Calculated properties

Crystal  Symmetry  System  Theory  Remark  Formation energy [eV per atom]
Zr3Ru3Ge2Si  P-62m  -  HSE06  -  -1.04
SnTe  Pnma  sheet, 1 layer  r2SCAN+rVV10  -  -0.12
KCdFCl2  P21/m  -  r2SCAN  -  -2.03
S5 Ta1 Te1 Zr2  Cm  -  MACE-MPA-0 (machine-learned potential)  doubtful: it includes the strain energy of another functional's geometry  -1.23
Ga3 Hf4 Si1 Ta4  P2  -  r2SCAN+SOC  doubtful: it includes the strain energy of another functional's geometry  -0.48
Cu2SnGeO6  Pmm2  -  r2SCAN+D3(BJ)  -  -1.22
NiSn4  Ccce  -  BEEF-vdW  -  -0.07
Bi4 O10 Si1 Sn1  Cm  -  SOGGA  doubtful: it includes the strain energy of another functional's geometry  -1.62
Br3 Cs1 Zn1  C2/m  -  r2SCAN  -  -1.61
Ca3 Cu2 Ga9  Immm  -  HSE06  -  -0.41
Cd1 Sn4 Te5  I4  -  PBEsol  -  -0.28
Ba2 Pt1 Si1  Amm2  -  optB86b-vdW  doubtful: it includes the strain energy of another functional's geometry  -0.69
Au1 O2 Y1  R-3m  -  r2SCAN  -  -2.45
V6W5Mo  Immm  -  r2SCAN  -  -0.09
N4 Si1 Sn2  Imma  -  PET-OMAD-S+D3(BJ) (machine-learned potential)  -  -0.38
Fr8Hg2AsP3  Pm  -  PET-MAD-S 1.6 (machine-learned potential)  -  -0.41